DFT results

We ran PBEsol on orthorhombic CoNiCu (100) [Imm2] (t_film = 6.2 Å) and found that its work function is 4.55 eV.